DFT results

formula & case & method & remark & minimum log10 ratio of the uptake rate on Mo(110) to that on AlN at 250 °C & minimum log10 ratio of the uptake rate on Mo(110) to that on AlN at 400 °C & minimum log10 ratio of the uptake rate on Mo(110) to that on AlN at 550 °C & upper limit of log10 of the uptake rate on Mo(110) over that on AlN at 250 °C & upper limit of log10 of the uptake rate on Mo(110) over that on AlN at 400 °C & upper limit of log10 of the uptake rate on Mo(110) over that on AlN at 550 °C \\
\hline
uncovered Mo(110) compared with a NH2/NH3 (3:1)-terminated AlN(0001) surface, one group per top Al atom & initial uptake of MoO2Cl2 after the inhibitor acetylacetone (enol) (100 Pa; a layer with a one-molecule gap in each cell wherever it stays), precursor pressure at the surface 10 Pa & transition-state theory on r2SCAN+rVV10 (no better than guessing on published processes) & this method missed its lab check on sticking probabilities; first steps on ideal surfaces, not a film's selectivity; the limits are for a further step that takes 1 s or no time; this approach missed its lab check on selectivity; uptake on AlN is rough; uptake on Mo(110) may be too high & 2.1 & 2.9 & 3.4 & 5.4 & 5.5 & 5.5 \\